Calculations on Br substituting for S in bulk Janus 2H-MoSSe (1 of 8 replaced) with r²SCAN+D3(BJ) (remark: doubtful: the moment doesn't fit the electron count, so bands are partly filled on this k-mesh) yield a net μ_spin per cell of 0.621 Bohr magnetons and a maximum site-projected spin moment of 0.184 Bohr magnetons.
With LAK, we obtain for a neutral O-site vacancy in rutile VO₂ [#136] (periodic cell with 24 atoms) (remark: doubtful) a net μ_spin per cell of 10 Bohr magnetons.
Calculations on Al substituting for C (site 2 of 2) in GeC₃O₈ [#5] (1 of 6 replaced) with PBEsol yield a net μ_spin per cell of 1 Bohr magnetons and a maximum site-projected spin moment of 0.250 Bohr magnetons.
With PBE, we obtain for P substituting for S in YRbOS [#25] (1 of 8 replaced) a net μ_spin per cell of 1 Bohr magnetons and a maximum site-projected spin moment of 0.769 Bohr magnetons.
With LDA, we obtain for a neutral Al-site vacancy (site 1 of 6) in Al₆P₅As [#156] (periodic cell with 48 atoms) (remark: doubtful: the moment doesn't fit the electron count, so bands are partly filled on this k-mesh) a net μ_spin per cell of 1.172 Bohr magnetons and a maximum site-projected spin moment of 0.180 Bohr magnetons.
With LDA, we obtain for vanadium substituting for Zr in TiZrSrBaO₆ [#84] (1 of 4 replaced) a net μ_spin per cell of 1 Bohr magnetons and a maximum site-projected spin moment of 0.777 Bohr magnetons.
Calculations on Cd substituting for Al (site 1 of 2) in Al₂In₂ScN₅ [#160] (dopant: Cd, 16.7%) with PBEsol (remark: doubtful: the moment doesn't fit the electron count, so bands are partly filled on this k-mesh) yield a net μ_spin per cell of 0.607 Bohr magnetons and a maximum site-projected spin moment of 0.091 Bohr magnetons.
Calculations on neutral antisite Zn on the Ge sublattice in lithium niobate-type ZnGeO₃ (periodic cell with 40 atoms) with MS2 yield a net μ_spin per cell of 2 Bohr magnetons and a maximum site-projected spin moment of 0.141 Bohr magnetons.
Calculations on Fe substituting for Mn in MnSe [R-3m] (1 in 14) with PBE yield a net μ_spin per cell of 1 Bohr magnetons and a maximum site-projected spin moment of 4.053 Bohr magnetons.
Calculations on a neutral Sn vacancy in SnO2 [I-42d] (24-atom cell) with AM05 yield a net μ_spin per cell of 4 Bohr magnetons and a maximum site-projected spin moment of 1.022 Bohr magnetons.
Calculations on P substituting for S (site 2 of 2) in ordered MoS₀.₅Se₁.₅ [#156] (1 of 6 replaced) with optB88-vdW (remark: doubtful) yield a net μ_spin per cell of 0.356 Bohr magnetons and a maximum site-projected spin moment of 0.111 Bohr magnetons.
Calculations on Sb substituting for S (site 4 of 4) in ordered W₀.₂₅Mo₀.₇₅S₂ [#25] (1 of 16 replaced) with rev-vdW-DF2 (remark: doubtful: the moment doesn't fit the electron count, so bands are partly filled on this k-mesh) yield a net μ_spin per cell of 0.864 Bohr magnetons and a maximum site-projected spin moment of 0.106 Bohr magnetons.
With LDA, we obtain for a neutral P vacancy (site 4 of 4) in In5P4As [Cm] (30-atom cell) (remark: doubtful) a net μ_spin per cell of 0.001 Bohr magnetons and a maximum site-projected spin moment of 0.000 Bohr magnetons.
With TPSS, we obtain for Al substituting for Si in HfSiO₄ [#216] (1 of 4 replaced) a net μ_spin per cell of 1 Bohr magnetons and a maximum site-projected spin moment of 0.125 Bohr magnetons.
With HSE06, we obtain for Cu substituting for Mg (next to 2 As and 3 Br) in Mg₄AsBr₃Cl₂ [#189] (dopant: Cu, 6.25%) (remark: doubtful) a net μ_spin per cell of 1 Bohr magnetons.
Calculations on P substituting for S in ordered PbS₀.₅Se₀.₅ [#166] (dopant: P, 25%) with revPBE (remark: doubtful) yield a net μ_spin per cell of 0.000 Bohr magnetons and a maximum site-projected spin moment of 0.000 Bohr magnetons.
Calculations on a neutral O-site vacancy (3-fold site) in Ta₂LiKO₆ [#146] (periodic cell with 30 atoms) with PBEsol (remark: doubtful: the moment doesn't fit the electron count, so bands are partly filled on this k-mesh) yield a net μ_spin per cell of 0.912 Bohr magnetons and a maximum site-projected spin moment of 0.149 Bohr magnetons.
With PBE+D3, we obtain for a neutral Ag-site vacancy in Ag₂Na₃Cl₅ [#71] (periodic cell with 30 atoms) (remark: doubtful) a net μ_spin per cell of 1 Bohr magnetons.
Calculations on I substituting for Te (next to 3 Mo) in MoWSe₃Te [#156] (1 of 6 replaced) with PBE (remark: doubtful) yield a net μ_spin per cell of 0.197 Bohr magnetons and a maximum site-projected spin moment of 0.053 Bohr magnetons.
Calculations on As substituting for S (site 2 of 4) in Mo₃WS₄Se₄ [#156] (dopant: As, 25%) with LDA (remark: doubtful) yield a net μ_spin per cell of 0.008 Bohr magnetons and a maximum site-projected spin moment of 0.004 Bohr magnetons.
With LDA+U, we obtain for Mn substituting for Li in InLiO₂ [#129] (doped with 25% manganese, biaxially strained by +1.5% in the ordered crystal's own (001) plane) (remark: doubtful: the moment doesn't fit the electron count, so bands are partly filled on this k-mesh) a net μ_spin per cell of 4.961 Bohr magnetons and a maximum site-projected spin moment of 4.317 Bohr magnetons.
With WC, we obtain for Li substituting for Mg in Mg2CoO4 [Fd-3m] (1 in 8) (remark: doubtful) a net μ_spin per cell of 0.001 Bohr magnetons and a maximum site-projected spin moment of 2.967 Bohr magnetons.
With PBEsol, we obtain for Cd substituting for In (site 2 of 3) in In₃TlN₄ [#156] (1 of 12 replaced) (remark: doubtful) a net μ_spin per cell of 0.226 Bohr magnetons and a maximum site-projected spin moment of 0.036 Bohr magnetons.
Calculations on a neutral native N interstitial in Nb₂Li₁₆N₈O [#148] (periodic cell with 27 atoms) with PBE yield a net μ_spin per cell of 1 Bohr magnetons and a maximum site-projected spin moment of 0.299 Bohr magnetons.
With HSEsol, we obtain for Ga substituting for Zn (site 2 of 2) in 4H-ZnS (1-in-16 doping, with +1.6% equibiaxial strain parallel to (0001)) (remark: doubtful: a missing or small moment may come from starting with too little spin, or none) a net μ_spin per cell of 0.000 Bohr magnetons and a maximum site-projected spin moment of 0.000 Bohr magnetons.
Calculations on a neutral Mg-site vacancy in rutile-type MgF₂ (24-atom simulation cell, +1.5% equibiaxial strain parallel to (001)) with revPBE yield a net μ_spin per cell of 1.999 Bohr magnetons and a maximum site-projected spin moment of 0.295 Bohr magnetons.
With PBEsol, we obtain for a neutral native Li interstitial in antiperovskite Li₃OBr (periodic cell with 40 atoms) (remark: doubtful) a net μ_spin per cell of 0.382 Bohr magnetons and a maximum site-projected spin moment of 0.003 Bohr magnetons.
With PBE, we obtain for As substituting for Se in Zn₂MgS₂Se [#156] (1 in every 4, with +1.5% equibiaxial strain parallel to (0001) in the ordered crystal's frame) (remark: doubtful: the moment doesn't fit the electron count, so bands are partly filled on this k-mesh) a net μ_spin per cell of 0.552 Bohr magnetons and a maximum site-projected spin moment of 0.138 Bohr magnetons.
Calculations on a neutral I vacancy (next to 3 Mg) in a sheet of CaMg2I6 (27-atom cell) with PBEsol yield a net μ_spin per cell of 1 Bohr magnetons and a maximum site-projected spin moment of 0.047 Bohr magnetons.
With PBEsol, we obtain for a neutral As-site vacancy in NiAs₂O₄ [#135] (periodic cell with 28 atoms) a net μ_spin per cell of 7 Bohr magnetons and a maximum site-projected spin moment of 1.589 Bohr magnetons.
With HSE06, we obtain for a neutral Ge-site vacancy in ordered Si₀.₅Ge₀.₅ [#166] (periodic cell with 52 atoms) a net μ_spin per cell of 0.002 Bohr magnetons and a maximum site-projected spin moment of 0.000 Bohr magnetons.
With PBE, we obtain for H substituting for O in CaCl2-type TiO₂ (doped with 3.12% hydrogen and biaxially strained by -1.5% in the (100) plane) (remark: doubtful: the moment doesn't fit the electron count, so bands are partly filled on this k-mesh) a net μ_spin per cell of 0.610 Bohr magnetons and a maximum site-projected spin moment of 0.106 Bohr magnetons.